MACE-MPA-0 (machine-learned potential) gives orthorhombic LaNiSn2 (#63) a volume of 24 Å³/atom.
r²SCAN gives Al3BNP3 (Cm) (-1% biaxial strain in the (010) plane) a median energy of the optical transitions of 5.416 eV, an energy relative to the unstrained cell of 2.666 meV/atom and a mean in-plane stress, positive in tension of -2.693 GPa.
r²SCAN gives orthorhombic Y2ScGaN4 (#47) a volume of 13 Å³/atom.
r2SCAN+D3(BJ) gives trigonal In2H2FBr3 (#156) a hole mass (harmonic mean over directions) of 2.099 m_e.